monoclinic Ru₂Cu₃Al₅(100) [#12], 18.2 Å film by DFT-PBEsol → average nearest-neighbor distance 2.484 Å, film thickness measured between the outermost atomic centers 16.97 Å, smallest interatomic separation 2.383 Å
monoclinic CoNiBr₄ [#12], sheet, 2 layers by rev-vdW-DF2 → average nearest-neighbor distance 2.536 Å, height difference Δz between the highest and lowest atoms 9.015 Å, average interlayer distance d 6.119 Å
1T-palladium ditelluride(10-10), 7.0 Å film by DFT-PBEsol → average nearest-neighbor distance 2.631 Å, film thickness measured between the outermost atomic centers 5.417 Å, smallest interatomic separation 2.628 Å
rhombohedral Y₂Ni₂BiSb(11-20) [#160], 8.9 Å film by DFT-PBEsol → average nearest-neighbor distance 2.622 Å, film thickness measured between the outermost atomic centers 7.113 Å, smallest interatomic separation 2.529 Å
rutile germanium(IV) oxide(001) [#136], 7.3 Å film by DFT-PBE → average nearest-neighbor distance 1.843 Å, film thickness measured between the outermost atomic centers 6.147 Å, smallest interatomic separation 1.798 Å
BaSr4O5 [Immm], (010) surface, 10.4 Å film by DFT-PBEsol → average nearest-neighbor distance 2.496 Å, film thickness measured between the outermost atomic centers 8.165 Å, smallest interatomic separation 2.435 Å
monoclinic FePTe₃ [#12], sheet, 1 layer by rev-vdW-DF2 → average nearest-neighbor distance 2.483 Å, height difference Δz between the highest and lowest atoms 3.020 Å, cell parameter a 6.650 Å
Sb2OTe2 [C2/m], sheet, 1 layer by PBE+D3(BJ) → average nearest-neighbor distance 2.496 Å, height difference Δz between the highest and lowest atoms 4.181 Å, cell parameter a 4.260 Å, lattice parameter b 11.06 Å
monoclinic zinc tungsten oxide(001), 7.5 Å film by DFT-PBE → average nearest-neighbor distance 1.836 Å, film thickness measured between the outermost atomic centers 7.093 Å, smallest interatomic separation 1.752 Å
monoclinic gallium orthoniobate (GaNbO₄) [#12], (110)-oriented surface, 10.8 Å film by DFT-PBEsol → average nearest-neighbor distance 1.866 Å, film thickness measured between the outermost atomic centers 9.839 Å, smallest interatomic separation 1.800 Å
tetragonal LuOBiS₂ [#129], sheet, 1 layer by r2SCAN+D3(BJ) → average nearest-neighbor distance 2.436 Å, height difference Δz between the highest and lowest atoms 11.01 Å, cell parameter a 3.848 Å
monoclinic Bi₃SbSe₂Te₄ [#6], sheet, 2 layers by PBE+D3(BJ) → average nearest-neighbor distance 2.991 Å, height difference Δz between the highest and lowest atoms 17.40 Å, average interlayer distance d 9.956 Å